electron-attachment-induced fragmentation of vapor-phase RuH2(PF3)4 into RuH(PF3)4⁻ and neutral H / B2GP-PLYP-D3(BJ)//ωB97X-D3(BJ) (remark: not checked against measurements) / thermodynamic threshold energy at 0 K -0.54 eV
a free-standing (100) film of 6 cation layers cut from non-polar orthorhombic (Pbcn) ZrO2, indexed on a 5.0 × 5.6 × 5.2 Å cell, bare / r2SCAN+rVV10 (remark: not checked against measurements; the Pbcn crystal isn't quite a minimum; it may have no barrier to the lower form; only metastable) / ⟨M–O⟩ bond length of 2-coordinated O at the higher-vacuum-level termination 2.08 Å / avg. O Bader charge (bound to 2 cations, higher-E_vac face) -1.28 e / ⟨M–O⟩ bond length of 3-coordinated O at the higher-vacuum-level termination 2.10 Å / avg. O Bader charge (bound to 3 cations, higher-E_vac face) -1.33 e
gas-phase dissociative electron attachment e⁻ + AlMe3(thf) → AlMe2(thf)⁻ (as loosely held pieces) + CH3, thf: tetrahydrofuran / PBE0-D3(BJ)//ωB97X-D3(BJ) (remark: not checked against measurements) / thermodynamic threshold energy at 0 K 3.26 eV
hexagonal La2O3, complex formed by a hydrogen interstitial and a hydrogen interstitial, charge -1, spin 1/2, about C2 symmetry, nucleus: H with 6 O at 2.46 to 2.47 Å and 6 La at 2.71 to 2.77 Å, part of the defect and with the most spin / HSE06 hybrid DFT (remark: this charge is never the stable one) / ¹H A-tensor principal component of least magnitude 1160 MHz / ¹H principal hyperfine coupling constant (intermediate in magnitude) 1161 MHz / largest-magnitude eigenvalue of A(¹H) 1167 MHz
zinc-blende ZnTe, cobalt at the zinc position / HSE06 hybrid DFT (remark: this method missed its lab check on levels) / ZPL (h⁺ capture at q = -1) 1.57 eV / Franck-Condon shift d_FC for capture of a hole by a center of charge -1 0.20 eV / average phonon energy ⟨ħω⟩ for hole trapping at a defect of charge -1 18 meV / lower bound on the electron–phonon coupling strength (Huang–Rhys S) for hole capture at defect charge -1 11.4 / classical hole capture barrier (q = -1) 2.35 eV / free-to-bound emission peak (radiative hole capture, initial q = -1) 1.37 eV
wurtzite AlN (P63mc), P on N's site, charge +1, 1 unpaired electron, no free-carrier scattering, 1e20 defects/cm³, averaged over directions / PBEsol (partly with r2SCAN force constants) + T-matrix and Boltzmann transport (remark: the same calculation in r2SCAN missed its lab check on dopants that give free carriers; leaves out scattering by the defect's spin or reorientation; sensitive to a small gap between the defect's levels) / LTC at 300 K with the defect modelled solely by its mass difference ΔM 266 W/m·K
trigonal HgPt2Se3 (P-3m1), geometry optimized at the r²SCAN level / HSE06 hybrid DFT (remark: this method found a gap on its coarse mesh, which may be false) / ⟨v_F⟩ 6.00 ×10⁵ m/s
free-standing (100) film of 6 cation layers cut from body-centred tetragonal (P42/mnm) GaN, bare slab, Miller indices for a 5.5 × 5.5 × 3.2 Å cell / one-shot HSE06 on r2SCAN+rVV10 orbitals and geometries (remark: this method missed its lab check; the k-mesh can miss a band edge) / IE from the bulk valence band edge (two-face mean) 6.48 eV
gas-phase dissociative ionization e⁻ + ZnMe(O2CH) → ZnMe + O2CH⁺ (rearranged) + 2 e⁻ / B2GP-PLYP-D3(BJ)//ωB97X-D3(BJ) (remark: not checked against measurements) / thermodynamic threshold energy at 0 K 12.11 eV
gas-phase reaction LuMe3 → LuMe2 + Me / a collision-limit estimate on ωB97M(2)//PBE0-D3(BJ) (remark: not checked against measurements) / upper limit of log10 k∞ (k∞ in s⁻¹) at 200 °C -12.3 / upper limit of log10 k∞ (k∞ in s⁻¹) at 300 °C -7.1 / upper limit of log10 k∞ (k∞ in s⁻¹) at 400 °C -3.4
β-Si3N4(0001) surface with 6.0 NH2 and 6.0 NH groups per nm², etch step (*N)2(*NH)SiF + MeOH(g) → (*N)2SiF(OCH3)···*NH2 (MeOH adding across the Si-N back bond (to *NH)), lateral cell area of 1.50 nm² / rev-vdW-DF2//r2SCAN+rVV10 (remark: r2SCAN+rVV10 missed its lab check on barriers) / energy barrier from the adsorbed state 1.84 eV / energy of the transition state relative to the isolated reactants 1.39 eV / backward reaction barrier 0.74 eV
the gas-phase dissociation MoCl(PMe3) → Mo(PMe3) + Cl / ωB97M-V//ωB97X-D3(BJ) (remark: not checked against measurements; a ground state's spin is unsure) / D_0 5.05 eV
amorphous InGaZnO_x (In/Ga/Zn molar ratio 1/3/2), O atom (bonded to 2 In and 2 Ga; 3.59 Å from the defect) at an O vacancy holding two H (charge +2; as one H on metal and a hydroxyl; the missing O was bonded to 1 In, 1 Ga and 2 Zn; nearest metals Ga at 1.7 Å, Zn at 2.1 Å, Zn at 2.3 Å, In at 2.8 Å and Ga at 3.5 Å) / HSE06 on r2SCAN geometries (remark: such values missed their lab check; a learned potential made the glass) / electric quadrupole coupling constant C_Q of the O-17 nucleus -1.90 MHz
the gas-phase reaction P(OEt)3 + NH3 → P(NH2)(OEt)2 + EtOH / ωB97M-V//PBE0-D3(BJ) (remark: not checked against measurements) / reaction enthalpy ΔH_r at T = 298 K 39.1 kJ/mol / Gibbs free energy of reaction at 298 K and 1 bar 30 kJ/mol / Gibbs free energy of reaction at 500 K and 1 bar 22 kJ/mol / Gibbs free energy of reaction at 700 K and 1 bar 13 kJ/mol
gaseous HfO2, name: hafnium dioxide / r2SCAN-D4//ωB97X-D3(BJ) (remark: not checked against measurements) / ionisation energy (vertical) 8.93 eV / vertical first electron affinity 2.06 eV / adiabatic electron affinity 2.08 eV / anion vertical electron detachment energy (VEDE) 2.21 eV
hexagonal InN (P6_3mc), mixed threading dislocation, Burgers vector 1/3⟨11-23⟩, line along [0001], glide plane (1-100), core structure: 5/7 ring, dipole array with cores 21 Å apart / LAK on r2SCAN geometries (remark: the same calculation in HSE06 missed its lab check; the cell has little or no gap, so it may not be converged; bands overlap or are partly filled) / highest occupied level relative to the bulk VBM (bulk band gap 0.23 eV) 0.50 eV / lowest unoccupied state above the bulk valence band maximum, for a bulk band gap of 0.23 eV 0.48 eV
borophosphosilicate glass (Si28B6P4O75, B:P:Si = 3:2:14), reaction B-O + NH3 → B-NH2 + H-O of one molecule with one B-O bond, at a representative 1.36 Å B–O bond, attacked B coordinated by 3 O, leaving O by 1 B and 1 Si, B–O–Si angle 127° / transition-state theory on r2SCAN+rVV10 (remark: not checked against measurements; the glass is a bond-switching model; may be several orders of magnitude too high; no tunnelling or back reaction) / log10 of the rate constant in s⁻¹ from the pre-reaction complex at 25 °C -14.4 / decadic logarithm of the rate in s⁻¹, normalised per bond, with the dissolved molecules in equilibrium with 1 bar of gas at 25 °C -14.4
non-crystalline InGaZnO4 formed by cooling at 3 kelvin per picosecond, Ga atom (with a share of the trapped electrons; neighbours O at 1.85, 1.88 and 1.96 Å; nearest metal In at 2.64 Å; 2.63 Å from the defect) at interstitial H (charge -1; as a hydroxyl; nearest metals Ga at 2.4 Å, Zn at 2.6 Å, Ga at 2.6 Å, In at 2.7 Å and In at 2.9 Å) / LAK on r2SCAN geometries (remark: such values missed their lab check; a learned potential made the glass; metals trap two of the electrons, and in HSE06 such forms are almost never as stable as charge +1; includes a lasting rearrangement of the glass) / ⁷¹Ga NMR quadrupolar coupling parameter C_Q 23.6 MHz / asymmetry parameter η of the electric field gradient tensor 0.75
amorphous TiO2, one Ar atom, at one cell's lowest site, centred 2.34 Å from the nearest atom of the undisturbed glass, closest contact Ar to O 2.63 Å / PBE0-D3(BJ) on r2SCAN+rVV10 geometries (remark: not checked against measurements; a learned potential made the glass) / dissolution energy (referenced to the free gas, negative if favorable) 1.04 eV
amorphous In-Ga oxide (In:Ga = 1:2), In atom (bonded to 5 O; to 6 O without the defect; 2.44 Å from the defect) at an O vacancy holding one H (charge +1; as H on metal; the missing O was bonded to 2 In and 1 Ga; nearest metals Ga at 1.9 Å, In at 2.2 Å, In at 2.4 Å, Ga at 3.0 Å and Ga at 3.4 Å) / LAK on r2SCAN geometries (remark: such values missed their lab check, which had only other elements; a learned potential made the glass) / quadrupole coupling constant C_Q of ¹¹⁵In -112 MHz
the gas-phase dissociative electron attachment e⁻ + GeHMeCl2 → GeMeCl2 + H⁻ / PBE0-D3(BJ)//ωB97X-D3(BJ) (remark: not checked against measurements) / thermodynamic threshold energy at 0 K 2.68 eV
gas-phase reaction AgCl(C2Me2) → AgCl + butyne, C2Me2: 2-butyne, butyne: 2-butyne / a collision-limit estimate on ωB97M(2)//PBE0-D3(BJ) (remark: not checked against measurements) / upper limit of log10 k∞ (k∞ in s⁻¹) at 200 °C 3.8 / upper limit of log10 k∞ (k∞ in s⁻¹) at 300 °C 6.1 / upper limit of log10 k∞ (k∞ in s⁻¹) at 400 °C 7.7
gas-phase dissociation InMe2(SiMe3) → InMe(SiMe3) + CH3 / ωB97M-V//ωB97X-D3(BJ) (remark: not checked against measurements) / D_0 2.69 eV
electron-attachment-induced fragmentation of vapor-phase SiOCl2 into SiCl2⁻ and neutral O / B2GP-PLYP-D3(BJ)//ωB97X-D3(BJ) (remark: not checked against measurements) / thermodynamic threshold energy at 0 K 4.30 eV
gas-phase reaction Mo(NtBu)2(NMe2)2 → Mo(NtBu)2H(NMe2) + MeN=CH2 / ωB97M(2)//PBE0-D3(BJ) (remark: not checked against measurements) / reaction enthalpy ΔH_r at T = 298 K 149.7 kJ/mol
gaseous TaOI2, name: diiodooxotantalum / ωB97M-V//ωB97X-D3(BJ) (remark: not checked against measurements; spin-contaminated; probably a little low, as the bonds to iodine come out too short) / vertical first electron affinity 2.00 eV
fcc Cu, V_Cu-mediated Nb_Cu diffusion, path: the lowest for long-range travel / r2SCAN meta-GGA (remark: a rival form or path lies close; the same calculation in PBEsol missed its lab check) / lowest principal value of the elastic dipole difference, saddle point minus orientation-averaged ground state (positive = expansive) -1.4 eV / intermediate principal component of the activation elastic dipole, saddle point minus orientation-averaged ground state (positive if it expands the crystal) 1.7 eV / largest principal value of the saddle-point elastic dipole tensor relative to the orientationally averaged ground-state dipole tensor (positive for lattice expansion) 6.7 eV
orthorhombic HfO2 (Pca2_1), complex formed by a hydrogen interstitial and nitrogen at the oxygen position, charge -2, at a 4-fold site of O, C1 symmetry, local vibrational mode: the highest of 3 / HSE06 at r2SCAN's lattice / harmonic vibrational wavenumber 1543 cm⁻¹
standard-density a-SiO2 network prepared by the bond-switch technique, reaction Si-O + H2O → Si-OH + H-O of one molecule with one Si-O bond, search over bonds of this kind, lowest result / r2SCAN+rVV10 (remark: barely checked against measurements; the glass is a bond-switching model; probably about 0.2 eV too low, to judge by coupled cluster on molecules; the attacked bond doesn't fully break) / E_TS (vs. free gas + empty glass) 0.28 eV
cyclo[CH(O)CHCHCHCHCH]* → cyclo[CCHCH(O)CHCHCH]* + H* on Ir(111) / optB88-vdW//rev-vdW-DF2 (remark: the same calculation in rev-vdW-DF2 missed its lab check) / forward barrier E_a,fwd, referenced to the adsorbed reactant 1.11 eV
stepped H-covered Si(001)-(2×1) with SB steps of the nonrebonded type, reaction SiH3(g) + H* → SiH4(g) (abstraction by a radical) at a surface Si atom at a step's edge, 4.73 nm² slab cell / HSE06-D3(BJ)//r2SCAN+rVV10 with a ωB97M-V cluster correction (remark: r2SCAN+rVV10 missed its lab check on barriers; a barrierless path may exist; the surface has already gained unpaired spins) / energy barrier measured from the adsorbed state 0.22 eV / overall reaction barrier, maximum energy rise from any state to a subsequent state, including product desorption 0.29 eV
B-Ta2O5, strontium at the tantalum position, under the most favourable growth conditions for the dopant, Δμ_Sr = -7.14 eV and Δμ_Ta = -8.07 eV relative to the elemental phases / r2SCAN with HSE06 band edges (remark: not converged with the cell's size; not checked against measurements) / E_form at the VBM (q = -3) 11.59 eV / formation energy for E_F in the middle of the band gap 4.48 eV